According to LDA, the (10-10) MgAu2Ga surface (space group P63/mmc) (3.8 Å thick film) (remark: doubtful) has a near-Fermi-level density of states (DOS, window half-width ≈ 0.2 eV) of 0.330 states/eV per atom. At the PBEsol level, the (101) surface of BaCaGa (space group P4/nmm) (8.6 Å film) shows a near-Fermi-level density of states (DOS, window half-width ≈ 0.2 eV) of 1.580 states/eV per atom. According to HSE06, V2Mo5 (space group C2/m) has a near-Fermi-level density of states (DOS, window half-width ≈ 0.2 eV) of 0.435 states/eV per atom. According to r2SCAN, the (001) Ta3WRu2 surface (space group Imma) (13.4 Å thick film) has a near-Fermi-level density of states (DOS, window half-width ≈ 0.2 eV) of 0.597 states/eV per atom. At the r2SCAN level, the (11-20) La2Rh surface (space group R-3m) (10.6 Å thick film) shows a near-Fermi-level density of states (DOS, window half-width ≈ 0.2 eV) of 0.930 states/eV per atom. At the HSE06 level, TiCoNi2Al2 (space group Cmmm) shows a near-Fermi-level density of states (DOS, window half-width ≈ 0.2 eV) of 0.344 states/eV per atom. At the AM05 level, FeRh5Ga4 (space group P4/mmm) shows a near-Fermi-level density of states (DOS, window half-width ≈ 0.2 eV) of 0.494 states/eV per atom, a spin polarization near EF of -46.81 % and a maximum site-projected spin moment of 3.176 μ_B. At the r2SCAN level, the (100) V5Ge surface (space group Cmmm) (10.3 Å thick film) shows a near-Fermi-level density of states (DOS, window half-width ≈ 0.2 eV) of 0.992 states/eV per atom. According to r2SCAN, the (110) HfPdCuIn surface (space group F-43m) (13.6 Å thick film) has a near-Fermi-level density of states (DOS, window half-width ≈ 0.2 eV) of 0.514 states/eV per atom. According to r2SCAN+D4, La2BiTe (space group R-3m) has a near-Fermi-level density of states (DOS, window half-width ≈ 0.2 eV) of 0.474 states/eV per atom and a mean Fermi speed of 5.638 10⁵ m/s. According to r2SCAN, the (110) YScCu surface (space group I4mm) (14.1 Å thick film) has a near-Fermi-level density of states (DOS, window half-width ≈ 0.2 eV) of 1.137 states/eV per atom. According to r2SCAN, the (001) surface of Co8Cu (space group I4/mmm) (5.2 Å film) has a near-Fermi-level density of states (DOS, window half-width ≈ 0.2 eV) of 0.711 states/eV per atom and a maximum site-projected spin moment of 2.029 μ_B. At the PBEsol level, the (110) Y4Au3Zn surface (space group P4/mmm) (7.5 Å thick film) (remark: doubtful) shows a near-Fermi-level density of states (DOS, window half-width ≈ 0.2 eV) of 0.876 states/eV per atom. At the HSEsol level, the (0001) NbRu3 surface (space group P63/mmc) (4.3 Å thick film) shows a near-Fermi-level density of states (DOS, window half-width ≈ 0.2 eV) of 0.906 states/eV per atom. According to PBEsol, the (11-20) NbCu2 surface (space group P6/mmm) (4.2 Å thick film) has a near-Fermi-level density of states (DOS, window half-width ≈ 0.2 eV) of 1.231 states/eV per atom. According to r2SCAN+D3(BJ)-ATM+SOC, the (100) surface of Y2Sb (space group I4/mmm) (6.6 Å film) has a near-Fermi-level density of states (DOS, window half-width ≈ 0.2 eV) of 1.150 states/eV per atom. At the rev-vdW-DF2 level, the (110) Ni2AgSi surface (space group P4/mmm) (9.7 Å thick film) shows a near-Fermi-level density of states (DOS, window half-width ≈ 0.2 eV) of 0.400 states/eV per atom. According to GAM, Au2AgZn4 (space group R-3m) has a near-Fermi-level density of states (DOS, window half-width ≈ 0.2 eV) of 0.307 states/eV per atom. At the HSE06 level, the (010) Zr3C2O surface (space group C2/m) (4.9 Å thick film) shows a near-Fermi-level density of states (DOS, window half-width ≈ 0.2 eV) of 0.215 states/eV per atom. At the vdW-DF3-opt1 level, a (001) film of TaNb11 (about 15 Å thick, with W for the outermost Nb) shows a near-Fermi-level density of states (DOS, window half-width ≈ 0.2 eV) of 1.495 states/eV per atom. At the WC level, the (110) MgYAu2 surface (space group P4/mmm) (7.2 Å thick film) shows a near-Fermi-level density of states (DOS, window half-width ≈ 0.2 eV) of 0.583 states/eV per atom. According to PBEsol, a (110) surface slab of LaSb (lanthanum antimonide) (≈15 Å thick, La → Y substitution at the outermost La sites) has a near-Fermi-level density of states (DOS, window half-width ≈ 0.2 eV) of 0.517 states/eV per atom. According to PBEsol+D3(BJ), AgInBi (space group F-43m) (remark: doubtful) has a near-Fermi-level density of states (DOS, window half-width ≈ 0.2 eV) of 0.624 states/eV per atom and a mean Fermi speed of 8.039 10⁵ m/s. At the r2SCAN+D3(BJ)-ATM level, the (001) Sr2Pd2In3 surface (space group C2/m) (13.9 Å thick film) shows a near-Fermi-level density of states (DOS, window half-width ≈ 0.2 eV) of 0.559 states/eV per atom. According to HSEsol, Rb3O4F (space group I4/mmm) has a near-Fermi-level density of states (DOS, window half-width ≈ 0.2 eV) of 1.099 states/eV per atom. At the PBEsol+SOC level, NdRuAsO (space group P4/nmm) shows a near-Fermi-level density of states (DOS, window half-width ≈ 0.2 eV) of 1.542 states/eV per atom, a maximum site-projected spin moment of 2.824 μ_B and a magnitude of the largest atomic orbital magnetic moment of 2.272 μ_B. At the v2-sregTM level, a sheet of MoVSe2Te2 (space group Pm) (1 layer) shows a near-Fermi-level density of states (DOS, window half-width ≈ 0.2 eV) of 0.516 states/eV per atom, a spin polarization near EF of -24.14 % and a maximum site-projected spin moment of 0.789 μ_B. According to mBEEF, the (10-10) Fe7GaAl4 surface (space group P-3m1) (7.0 Å thick film) (remark: doubtful: the cells may differ in a second way, such as a distortion that only some of them made, so their differences needn't come from the stated change) has a near-Fermi-level density of states (DOS, window half-width ≈ 0.2 eV) of 0.521 states/eV per atom, a spin polarization near EF of -35.60 % and a maximum site-projected spin moment of 2.813 μ_B. At the r2SCAN level, the (10-10) surface of MgIn2 (space group P-62m) (4.8 Å film) (remark: doubtful) shows a near-Fermi-level density of states (DOS, window half-width ≈ 0.2 eV) of 0.520 states/eV per atom. At the HSE06 level, the (100) surface of WTi3C4 (space group I4/mmm) (8.6 Å film) shows a near-Fermi-level density of states (DOS, window half-width ≈ 0.2 eV) of 0.185 states/eV per atom. At the r2SCAN level, Rh2Pt3 (space group I4/mmm) shows a near-Fermi-level density of states (DOS, window half-width ≈ 0.2 eV) of 1.725 states/eV per atom. At the PBEsol level, the (111) VRu3 surface (space group Pm-3m) (6.5 Å thick film) shows a near-Fermi-level density of states (DOS, window half-width ≈ 0.2 eV) of 1.440 states/eV per atom.